- KYRuH$_{6}$ in F$\bar{4}$3m, Ba$_\text{K}$, 1 in every 8 substituted: r²SCAN ΔE$_{sub}$ -0.03 eV
- Ba$_{2}$Pd$_{4}$AuGe$_{3}$ in P$\bar{4}$m2, Hg$_\text{Au}$, 1 in every 4 substituted: r²SCAN ΔE$_{sub}$ -0.01 eV
- InGa4P4As in Cm, Zn substituting for Ga (site 3 of 4), 1 in 12: PBEsol ΔE$_{sub}$ 0.82 eV
- Nb5Si3 in P63/mcm, Ge substituting for Si, 1 in 12: PET-OMAD-S (machine-learned potential) ΔE$_{sub}$ 0.40 eV
- Ca2LaNbO6 in Pc, P substituting for O (site 6 of 6), 1 in 24: PBEsol ΔE$_{sub}$ 6.66 eV
- PtNiCu$_{2}$ in I4/mmm, Mn$_\text{Ni}$, 1 in every 8 substituted: PBEsol ΔE$_{sub}$ -0.47 eV
- ZrRu2Sn in Fm-3m, Al substituting for Sn, 1 in 8: rev-vdW-DF2 ΔE$_{sub}$ -1.03 eV
- Cd$_{4}$Se$_{3}$Te in Pc, P$_\text{Se}$ (site 1 of 3), 1 in every 12 substituted: HSE06 (remark: doubtful: it includes the strain energy of another functional's geometry) ΔE$_{sub}$ 2.57 eV
- ZrTi$_{2}$N$_{4}$ in Cmcm, Sb$_\text{Ti}$, 1 in every 12 substituted: PBEsol ΔE$_{sub}$ 5.16 eV
- ilmenite cadmium metastannate, Lu$_\text{Sn}$, 1 in every 8 substituted: optB86b-vdW (remark: doubtful: it includes the strain energy of another functional's geometry) ΔE$_{sub}$ -2.33 eV
- Mg$_{2}$Cd$_{2}$ZnTe$_{5}$ in Cm, As$_\text{Te}$ (site 1 of 5), 1 in every 15 substituted: r²SCAN ΔE$_{sub}$ 1.94 eV
- Cu2ZnSiS4 in Pmn21, Cd substituting for Zn, 1 in 4: PBEsol ΔE$_{sub}$ 0.40 eV
- Ta3MoS6Se2 in Imm2, Nb substituting for Ta (next to 4 S and 2 Se), 1 in 6: r²SCAN (remark: doubtful: it includes the strain energy of another functional's geometry) ΔE$_{sub}$ -0.07 eV
- Ra2ScPtO6 in Fm-3m, Ir substituting for Pt, 1 in 4: PBEsol (remark: doubtful: the cells may be in different spin or electronic states, so their differences needn't come from the stated change) ΔE$_{sub}$ -1.57 eV
- Ga$_{6}$AlSb$_{7}$ in P1, Zn$_\text{Ga}$ (site 5 of 6), 1 in every 12 substituted: HSE06 (remark: doubtful: it includes the strain energy of another functional's geometry) ΔE$_{sub}$ 0.67 eV
- Mg$_{3}$Y$_{2}$Cu in R$\bar{3}$m, Sc$_\text{Y}$, 1 in every 8 substituted: r²SCAN ΔE$_{sub}$ 0.26 eV
- CoNi3Cu4 in P-4m2, Fe substituting for Co, 1 in 4: PET-OMat-S (machine-learned potential) ΔE$_{sub}$ -0.29 eV
- CdHg$_{4}$Se$_{2}$Te$_{3}$ in F222, Sb$_\text{Te}$ (next to 4 Hg), 1 in every 9 substituted: PBEsol ΔE$_{sub}$ 0.95 eV
- In$_{3}$PAsSb in Pm, Si$_\text{As}$ (site 1 of 2), 1 in every 4 substituted: HSE06 (remark: doubtful: it includes the strain energy of another functional's geometry) ΔE$_{sub}$ 1.70 eV
- Hf$_{3}$Zr$_{3}$In in P6$_{3}$/m, Sc$_\text{Zr}$, 1 in every 12 substituted: PBEsol ΔE$_{sub}$ -0.07 eV
- InSn$_{3}$ in I4/mmm, Ag$_\text{In}$, 1 in every 9 substituted: PBEsol ΔE$_{sub}$ 0.31 eV
- NaGaGeS$_{4}$ in I$\bar{4}$, Fe$_\text{Ge}$, 1 in every 4 substituted: SevenNet-0 (machine-learned potential) ΔE$_{sub}$ 1.15 eV
- Au8Cu4Bi in C2/m, Cd substituting for Au (14-fold site), 1 in 16: r²SCAN ΔE$_{sub}$ -0.44 eV
- In$_{7}$Te$_{10}$ in R32, Bi$_\text{In}$ (site 3 of 3), 1 in every 14 substituted: PBEsol ΔE$_{sub}$ 0.73 eV
- chalcopyrite cadmium tin phosphide, Rh$_\text{Cd}$, 1 in every 8 substituted: HSE06 (remark: doubtful: it includes the strain energy of another functional's geometry) ΔE$_{sub}$ 0.70 eV
- FeRh2Se4 in P-1, Cu substituting for Fe, 1 in 4: PET-OMat-S (machine-learned potential) ΔE$_{sub}$ -0.11 eV
- BaIn$_{2}$As$_{2}$ in P2/m, Se$_\text{As}$ (site 2 of 4), 1 in every 16 substituted: r²SCAN (remark: doubtful) ΔE$_{sub}$ -0.18 eV
- BaSrCaFeO6 in F-43m, Sc substituting for Ca, 1 in 4: PBEsol ΔE$_{sub}$ -3.60 eV
- Hf$_{2}$IrSi$_{2}$ in C2/m, Bi$_\text{Si}$, 1 in every 12 substituted: SOGGA (remark: doubtful: it includes the strain energy of another functional's geometry) ΔE$_{sub}$ 4.12 eV
- Ti$_{4}$NbC$_{3}$N$_{2}$ in R$\bar{3}$m, vanadium substitutional on Ti (site 1 of 2), 1 in every 16 substituted: PBEsol ΔE$_{sub}$ 1.27 eV
- Sb$_{4}$Te$_{3}$ in R$\bar{3}$m, Fe$_\text{Sb}$ (site 2 of 4), 1 in every 32 substituted: r2SCAN+rVV10 ΔE$_{sub}$ 0.40 eV
- AgCuIn$_{4}$ in Cccm, Pd$_\text{Cu}$, 1 in every 6 substituted: PET-OMat-S (machine-learned potential) ΔE$_{sub}$ -1.19 eV